DFT results

1. cubic LaFeO3: revTPSS magnetic moment per atom 0.57 Bohr magnetons per atom; vs lab value: LaFeO3 (orthorhombic perovskite, Pnma): saturation moment per atom 0.0088 μB (single crystal, in a saturating field, weak ferromagnetic moment of canted antiferromagnet, bulk)
2. U2TlSe6 (No. 71), (001)-plane biaxial strain: +2.4%: r2SCAN meta-GGA magnetic moment per atom 0.49 Bohr magnetons per atom